First-principles data

formula  space group  case  method  volume [Å³/atom]
GeSi2Sn  Cm  biaxially strained by +0.5% in the (001) plane  GFN1-xTB (tight binding)  25